At the vdW-DF2 level, ScKTe2 (P-3m1) shows an electron effective mass of 0.94 m_e.